| compound | space group | system | experimental value | theory | remark | magnetic moment [μB per atom] |
|---|---|---|---|---|---|---|
| CoAgSnSb | Pmn21 | - | - | PBE | - | 0.16 |
| MnLi2O2 | P-3m1, no. 164 | - | - | LDA | - | 1.00 |
| FeSrB3O7 | Cmme, no. 67 | - | - | PBE+U | - | 0.00 |
| SnIrSr2O6 | P4/mmm, no. 123 | - | - | PBE | - | 0.04 |
| grattarolaite (Fe3PO7) | - | - | - | LDA | not the ground state | 1.36 |
| In2CuCoLi4 | R3m, no. 160 | +1.5% equibiaxial strain in (11-20), other strain components zero | - | PBEsol | - | 0.05 |
| Ni4FeLa | P-6m2, no. 187 | under biaxial strain of +2.4% in the (11-20) plane | - | r²SCAN | - | 0.69 |
| BiPbMnBa | Imm2, no. 44 | uniaxially strained by +1.2% along [001] | - | PBEsol | - | 0.01 |
| MnAs | P63/mmc | on the lattice of MnSb | unstrained MnAs (NiAs type, P63/mmc): saturation moment per atom = 1.7 μB (extrapolated to 0 K, magnetization) | rSCAN | - | 2.00 |
| TiOF | R-3m | - | - | r²SCAN | - | 0.33 |
| Pd5Fe3 | Pmm2, no. 25 | - | - | PBE | - | 1.31 |
| titanium tribromide | - | 2D sheet | - | PBE | - | 0.25 |